Compound; Symmetry; Case; Functional; Result; experiment
ordered Cd0.25Zn0.75Se; R3m, No. 160; -; r2SCAN meta-GGA; mean atomic volume 24.2 Å³ per atom; -
YCo2Ge2; I4/mmm, No. 139; under biaxial strain of +1.5% in the (001) plane; DFT (PBEsol); computed energy band gap 0.00 eV; -
In2Al2NSb3; Pmm2, No. 25; -; DFT (PBEsol); computed energy band gap 0.00 eV; -
HfPb; Cmcm, No. 63; -; DFT (PBEsol); mean atomic volume 23.8 Å³ per atom; -
CaMgSc4In6; C2/m; -; HISS; "average DOS within approximately ±0.4 eV of the Fermi level 0.488 states/eV per atom; maximum zone-centre phonon frequency ω_max of the modelled cell 253.3 cm^-1; enthalpy of mixing ΔH_mix from the Cmmm end members MgSc2In3 and CaSc2In3 14.49 meV per atom"; -
CaMgAgAu; Cm, No. 8; -; r2SCAN+D3(BJ); average DOS within approximately ±0.4 eV of the Fermi level 0.434 states/eV per atom; -
stannite Cu2ZnSnSe4; -; [110] axis strained uniaxially by -1.6%; DFT (PBEsol); computed energy band gap 0.00 eV; unstrained Cu2ZnSnSe4 (tetragonal, I-4): band gap 1.0 eV
Ti3PtN; Pmmm; -; r2SCAN+SOC; average DOS within approximately ±0.2 eV of the Fermi level 0.760 states/eV per atom; -